Computed values

Formula & Space group & Case & Method & Remark & Result & experiment \\
\hline
RhHfAs & Pnma, no. 62 & - & PET-OMAD-S (machine-learned potential) & - & lowest zone-center optical phonon frequency (negative if imaginary) 85.06 1/cm & - \\
NiCoFe$_2$ & Cm, no. 8 & neutral V$_\text{Ni}$ defect, vs. pure elements, 36 atoms/cell & PBEsol & - & formation energy E$_f$ 2.1 eV & - \\
HgBeS$_2$ & P$\bar{4}$m2, no. 115 & B$_\text{Be}$ defect, on 1 of 8 sublattice sites & vdW-DF3-opt2 & doubtful: it includes the strain energy of another functional's geometry & energy of substitution 3.0 eV & - \\
CrCaNaH$_6$ & F$\bar{4}$3m, no. 216 & Zn$_\text{Cr}$ defect, on 1 of 4 sublattice sites & r2SCAN & - & total spin moment m$_s$ of the cell 10 μ_B; largest atomic spin magnetic moment 2.201 μ_B & - \\
Rh$_2$CuO$_4$ & Fd$\bar{3}$m, no. 227 & neutral V$_\text{Rh}$ defect, 28-atom simulation cell & r²SCAN+D3(BJ) & - & DOS near E$_F$ (about ±0.4 eV) 0.656 states/eV per atom; spin polarization near the Fermi level -29.93 %; total spin moment m$_s$ of the cell 4.919 μ_B; largest atomic spin magnetic moment 0.422 μ_B & - \\
post-perovskite SnCaO$_3$ & - & (110) surface, 12.0-Å-thick slab & r2SCAN & - & calculated E$_{gap}$ 2.2 eV & bulk SnCaO3 (orthorhombic perovskite, Pnma): band gap 4.4 eV \\
ScYN$_2$ & I4$_1$/amd, no. 141 & - & HSE06 & - & calculated minimum direct band gap 0.997 eV & - \\
Ag$_3$Pt$_5$ & Cm, no. 8 & - & HSE03 & - & DOS near E$_F$ (about ±0.4 eV) 0.597 states/eV per atom & - \\